Calculated properties

RuO$_{4}$* → RuO$_{3}$* + O* on Ru(0001) precovered with 5.9 CO/nm², 1.02 nm² cell / harmonic transition-state theory on optB88-vdW//rev-vdW-DF2 (remark: the same calculation in rev-vdW-DF2 missed its lab check on clean surfaces' barriers; an adsorbed state may be short-lived; it may split as it lands; may be too fast, as any rise to the separated fragments isn't counted) / log10(k$_{1}$/s⁻¹), forward step, T = 200 °C 12.6 / log10(k$_{1}$/s⁻¹), forward step, T = 300 °C 12.7 / log10(k$_{1}$/s⁻¹), forward step, T = 400 °C 12.7
SiF$_{3}$-N(SiH$_{3}$)$_{2}$ + H2O reaction in aqueous solution (Si–N cleavage, silicon nitride cluster model), 4 further explicit waters, in pure water, associative path / PBE0-D3(BJ)/SMD//B3LYP-D4 (remark: this method missed its lab check) / ΔG‡ of TS4 (Si–N bond scission) measured from the separated reactants at 25 °C 16.8 kJ/mol / free energy of the product complex with respect to the isolated reactants at 25 °C -14.4 kJ/mol
a free-standing (101) film of 6 cation layers cut from tetragonal (P42/nmc) ZrO2, indexed on a 3.6 × 3.6 × 5.2 Å cell, bare, doped with 2 Lu for Zr and 1 O vacancy per 45 Å² cell, dopants in the middle layers / one-shot HSE06 on r2SCAN+rVV10 orbitals and geometries (remark: not checked against measurements; the doped film is only metastable) / Lu solution energy with bixbyite Lu$_{2}$O$_{3}$ as source and monoclinic ZrO$_{2}$ as sink -0.064 eV per Lu
hafnon (HfO$_{4}$Si), $\mathrm{N_{O}}$-$\mathrm{F_{O}}$ pair, charge +1, spin 1/2, about Cs symmetry, nucleus: Hf with 6 O at 2.03 to 2.23 Å, 1 N at 2.28 Å and 1 F at 2.31 Å, 2.28 Å from the atom with the most spin / HSE06 hybrid DFT (remark: the isotropic part lacks core polarization) / isotropic component of the ¹⁷⁷Hf hyperfine tensor -16.5 MHz / dipolar ¹⁷⁷Hf hyperfine coupling constant T (A∥ = a$_{iso}$ + 2T) -0.72 MHz
gaseous Hf(OMe)4(py), name: tetramethoxo(pyridine)hafnium / binary-encounter-Bethe (BEB) theory on Hartree-Fock orbitals with an ωB97M-V threshold (remark: not checked against measurements) / maximum total ionisation cross section by electron impact 33.8 Å² / electron impact energy at maximum σ$_{ion}$ 82 eV
IrSi [Pnma, No. 62], isolated [001] wire in vacuum, 1.07 nm in diameter,, 40 atoms per repeat, as Ir20Si20 / r2SCAN meta-GGA / mean bond-length relaxation (d$_{relaxed}$ − d$_{ideal}$)/d$_{ideal}$ from the ideal cut -1.4 % / largest center-to-center distance between atoms across the nanowire 10.2 Å
ZrO$_{2}$ bulk [P21/c], etch reaction ZrO2(s) + 4 iPrOH(g) → Zr(OiPr)4(g) + 2 H2O(g) / rev-vdW-DF2//r2SCAN+rVV10 (remark: only r2SCAN+rVV10 has a lab check's verdict; the last uptake includes an O atom's return to its site) / overall reaction energy per removed atom 1.33 eV
reaction HfHCp(NH)Cl* → HfH(NH)Cl* + (Cp)* on Hf/N-terminated HfN(100) / optB88-vdW//rev-vdW-DF2 (remark: this method puts whole depositions too far uphill) / reaction energy for separately adsorbed reactants and products 0.40 eV